WMo (space group P21/m) by DFT (PBEsol) -> electronic density of states near the Fermi level (within about 0.2 eV) 0.516 states/eV per atom, mean Fermi speed 7.398 10⁵ m/s, direction-averaged ωp 8.096 eV
Zn2STe (space group P-4m2), +1.2% biaxial strain in the (001) plane by PBEsol on HSE06 bands + spin-orbit coupling -> electron mobility averaged over all directions at room temperature 514.0 cm2/V·s, electron mobility μn (avg. in strained plane, T = 300 K) 492.1 cm2/V·s, μn (300 K, normal to strain plane) 557.8 cm2/V·s, directionally averaged hole mobility at room temperature 161.3 cm2/V·s, average μh in the strain plane at room temperature 195.6 cm2/V·s, mobility of holes along the normal to the strained plane at room temperature 92.70 cm2/V·s